Q: What does PBE give for A15 V3Ge in Pm-3n (-0.75% uniaxial strain along [001])?
A: The density of states within about 0.2 eV of the Fermi level is 1.454 states/eV per atom, the energy relative to the unstrained cell is 0.209 meV/atom and the uniaxial stress, positive in tension is -1.040 GPa.

Q: What does WC give for ordered Zr0.5Hf0.5Si in P21/m, monoclinic (on the lattice of ZrTiSi2)?
A: The density of states within about 0.2 eV of the Fermi level is 0.237 states/eV per atom.

Q: What does PBE give for rock-salt ScN in Fm-3m?
A: The density of states within about 0.2 eV of the Fermi level is 0.025 states/eV per atom.

Q: What does LDA give for MgZn in R-3m?
A: The density of states within about 0.2 eV of the Fermi level is 0.388 states/eV per atom and the mean Fermi velocity is 11.38 10⁵ m/s.

Q: What does PBEsol give for a sheet of TaMoSe4?
A: The density of states within about 0.2 eV of the Fermi level is 0.596 states/eV per atom.

Q: What does MS2 give for NiCoSi in F-43m (remark: doubtful)?
A: The density of states within about 0.2 eV of the Fermi level is 0.852 states/eV per atom.

Q: What does r2SCAN give for GePbCSn in Pmm2, orthorhombic?
A: The density of states within about 0.2 eV of the Fermi level is 0.240 states/eV per atom and the mean Fermi velocity is 6.853 10⁵ m/s.

Task: estimate the LDA result for Nb2O3Se in P3m1 (-1.5% biaxial strain in the (0001) plane).
Answer: density of states within about 0.2 eV of the Fermi level 1.030 states/eV per atom

Task: estimate the optB88-vdW result for Ti2Ag in I4/mmm (on the lattice of Zr2Ag) (remark: doubtful).
Answer: density of states within about 0.2 eV of the Fermi level 0.798 states/eV per atom

Task: estimate the PBEsol result for NbTiN2 in P4/mmm, tetragonal.
Answer: density of states within about 0.2 eV of the Fermi level 0.454 states/eV per atom, mean Fermi velocity 7.997 10⁵ m/s, shear modulus (Hill average) 174.0 GPa, Young's modulus (Hill average) 441.4 GPa, elastic constant C11 531.3 GPa and elastic constant C12 275.9 GPa

Task: estimate the PBEsol result for hexagonal HfRuP (-3% biaxial strain in the (11-20) plane, other dimensions held).
Answer: density of states within about 0.2 eV of the Fermi level 0.556 states/eV per atom and mean in-plane stress, positive in tension -19.43 GPa

Task: estimate the PBEsol result for Sr2MgReO6 in Fm-3m (+6.75% shear strain between [001] and [110]).
Answer: density of states within about 0.2 eV of the Fermi level 0.368 states/eV per atom, spin polarisation near the Fermi level 68.52 % and largest spin moment on one atom 0.706 μB

Q: What does LAK give for IrRhNiAl3 in P3m1, trigonal?
A: The density of states within about 0.2 eV of the Fermi level is 0.516 states/eV per atom.

Task: estimate the PBEsol result for hexagonal PtPb.
Answer: density of states within about 0.2 eV of the Fermi level 0.472 states/eV per atom and mean Fermi velocity 8.338 10⁵ m/s

Task: estimate the PBE result for Cr3MnSi4 in R3.
Answer: density of states within about 0.2 eV of the Fermi level 0.880 states/eV per atom and spin polarisation near the Fermi level 9.40 %

Q: What does PBE give for vanadium(IV) oxide in I41/amd, tetragonal (at 3 GPa)?
A: The density of states within about 0.2 eV of the Fermi level is 0.637 states/eV per atom, the spin polarisation near the Fermi level is 97.91 % and the largest spin moment on one atom is 1.073 μB.

Q: What does PBEsol give for LiSbS2 in Pmmm, orthorhombic?
A: The density of states within about 0.2 eV of the Fermi level is 0.377 states/eV per atom and the mean Fermi velocity is 5.189 10⁵ m/s.

Q: What does PBEsol give for In5N4As in Imm2, orthorhombic?
A: The density of states within about 0.2 eV of the Fermi level is 0.099 states/eV per atom.

Task: estimate the BLYP result for GaInAsN in Pmm2, orthorhombic.
Answer: density of states within about 0.2 eV of the Fermi level 0.241 states/eV per atom and mean Fermi velocity 5.113 10⁵ m/s

Q: What does PBEsol give for HfMoN2 in P-6m2, hexagonal (at 15 GPa)?
A: The density of states within about 0.2 eV of the Fermi level is 0.284 states/eV per atom and the mean Fermi velocity is 2.639 10⁵ m/s.

Task: estimate the rev-vdW-DF2 result for TaV2N3 in P-6m2, hexagonal (remark: doubtful).
Answer: density of states within about 0.2 eV of the Fermi level 0.129 states/eV per atom

Task: estimate the r2SCAN result for Mn2Sb2Te5 in P-3m1, trigonal (+1.5% shear strain between [1-100] and [0001]).
Answer: density of states within about 0.2 eV of the Fermi level 0.019 states/eV per atom and largest spin moment on one atom 4.386 μB

Task: estimate the r²SCAN+rVV10 result for TiMoCoAl in Pmmm, orthorhombic (+3% biaxial strain in the (010) plane, other dimensions held).
Answer: density of states within about 0.2 eV of the Fermi level 1.138 states/eV per atom, mean Fermi velocity 2.931 10⁵ m/s, energy relative to the unstrained cell 30.48 meV/atom and mean in-plane stress, positive in tension 11.23 GPa

Task: estimate the LAK result for Ag2Cu3NiSn2 in Amm2, orthorhombic (-2% biaxial strain in the (001) plane).
Answer: density of states within about 0.2 eV of the Fermi level 0.352 states/eV per atom